{"formula": "NbS2Se2W", "case": "As replacing Se (next to 2 Nb and 1 W) in a sheet, doped with 8.33% arsenic, biaxially strained in-plane by +1.6%", "xc": "DFT (PBEsol)", "electronic density of states near the Fermi level (within about 0.4 eV) [states/eV per atom]": 0.459}
{"formula": "rock-salt CSi", "sg": "#225", "xc": "RPBE", "remark": "doubtful", "electronic density of states near the Fermi level (within about 0.4 eV) [states/eV per atom]": 0.149}
{"formula": "Ge4Si3Sn", "sg": "#156", "xc": "DFT (PBEsol)", "electronic density of states near the Fermi level (within about 0.4 eV) [states/eV per atom]": 0.101}
{"formula": "FeTe", "sg": "#67", "case": "In replacing Fe, biaxial ε∥ = -2.4% on (001), doping level 1/16", "xc": "rev-vdW-DF2", "electronic density of states near the Fermi level (within about 0.4 eV) [states/eV per atom]": 0.866, "spin polarization near EF [%]": -0.72, "net spin magnetization integrated over the cell [Bohr magnetons]": 0.967, "highest spin magnetic moment among all atomic sites [Bohr magnetons]": 2.046}
{"formula": "C3Ge2Si4Sn", "sg": "#8", "case": "B replacing C (site 1 of 3), 11.1% B substitution", "xc": "DFT (PBE)", "electronic density of states near the Fermi level (within about 0.4 eV) [states/eV per atom]": 0.176}
{"formula": "P-AlCTi3", "case": "neutral C vacancy, supercell of 35 atoms", "xc": "r2SCAN meta-GGA", "electronic density of states near the Fermi level (within about 0.4 eV) [states/eV per atom]": 0.691}
{"formula": "N5Ti4Zr", "sg": "#12", "case": "Pb replacing Ti (site 2 of 2), 1 out of 12", "xc": "r2SCAN meta-GGA", "electronic density of states near the Fermi level (within about 0.4 eV) [states/eV per atom]": 0.384}
{"formula": "MoNiP2", "sg": "#194", "xc": "DFT (PBE)", "electronic density of states near the Fermi level (within about 0.4 eV) [states/eV per atom]": 0.345}
{"formula": "Sb2Ti", "sg": "#140", "case": "Sn replacing Sb, 1 out of 16", "xc": "r2SCAN meta-GGA", "remark": "doubtful: the average over energy may be far from the value at the Fermi level itself, and can even change the other way", "electronic density of states near the Fermi level (within about 0.4 eV) [states/eV per atom]": 0.402}
{"formula": "body-centered cubic Mo", "case": "substitutional W, 12.5% W substitution", "xc": "DFT (PBEsol)", "electronic density of states near the Fermi level (within about 0.4 eV) [states/eV per atom]": 0.637}
{"formula": "C2HfZr", "sg": "#123", "case": "P replacing C (next to 2 Hf and 4 Zr), 1 out of 16", "xc": "r2SCAN meta-GGA", "electronic density of states near the Fermi level (within about 0.4 eV) [states/eV per atom]": 0.140}
{"formula": "NbPdSe6Ta", "sg": "#8", "case": "Sb replacing Se (site 1 of 6), 1 out of 30", "xc": "rev-vdW-DF2", "electronic density of states near the Fermi level (within about 0.4 eV) [states/eV per atom]": 0.275}
{"formula": "Ge2PbSi", "sg": "#25", "case": "Ga replacing Pb, 1 out of 8", "xc": "r2SCAN meta-GGA", "electronic density of states near the Fermi level (within about 0.4 eV) [states/eV per atom]": 0.123}
{"formula": "ZrTaC2", "sg": "R-3m", "xc": "r2SCAN meta-GGA", "electronic density of states near the Fermi level (within about 0.4 eV) [states/eV per atom]": 0.268}
{"formula": "Au2PbP2", "sg": "Cmcm", "xc": "DFT (PBE)", "electronic density of states near the Fermi level (within about 0.4 eV) [states/eV per atom]": 0.341}
{"formula": "PtTe2", "sg": "P-3m1", "case": "neutral Te vacancy, 27-atom cell", "xc": "DFT (PBE)", "remark": "doubtful", "electronic density of states near the Fermi level (within about 0.4 eV) [states/eV per atom]": 0.413}
{"formula": "Nb2W3", "sg": "#69", "case": "neutral W vacancy (8-fold site), supercell of 35 atoms", "xc": "r2SCAN meta-GGA", "electronic density of states near the Fermi level (within about 0.4 eV) [states/eV per atom]": 0.615}
{"formula": "MoW4", "sg": "#12", "xc": "DFT (PBEsol)", "electronic density of states near the Fermi level (within about 0.4 eV) [states/eV per atom]": 0.518}
{"formula": "MoNbSe4", "sg": "#187", "xc": "GFN1-xTB (tight binding)", "remark": "doubtful: it relaxed to a cell whose proportions differ from the given one's by over 8%", "electronic density of states near the Fermi level (within about 0.4 eV) [states/eV per atom]": 0.553}
{"formula": "Pd5CaSe", "sg": "P4/mmm", "case": "Zn substituting for Ca, 1 in 4", "xc": "r2SCAN meta-GGA", "electronic density of states near the Fermi level (within about 0.4 eV) [states/eV per atom]": 0.363}
{"formula": "B2 AlIr", "case": "neutral Al-on-Ir antisite defect, supercell of 64 atoms", "xc": "r2SCAN meta-GGA", "remark": "doubtful", "electronic density of states near the Fermi level (within about 0.4 eV) [states/eV per atom]": 0.227}
{"formula": "C15 TaV2", "sg": "#227", "case": "neutral vanadium vacancy, supercell of 24 atoms", "xc": "DFT (PBE)", "remark": "doubtful: the average over energy may be far from the value at the Fermi level itself, and can even change the other way", "electronic density of states near the Fermi level (within about 0.4 eV) [states/eV per atom]": 1.104}
{"formula": "CaCrO6ReSr", "sg": "#216", "xc": "DFT (PBE)", "remark": "doubtful", "electronic density of states near the Fermi level (within about 0.4 eV) [states/eV per atom]": 0.229, "spin polarization near EF [%]": -83.54, "highest spin magnetic moment among all atomic sites [Bohr magnetons]": 1.978}
{"formula": "HfN2Zr", "sg": "#123", "case": "Ti replacing Zr, 1 out of 8", "xc": "DFT (PBE)", "electronic density of states near the Fermi level (within about 0.4 eV) [states/eV per atom]": 0.323}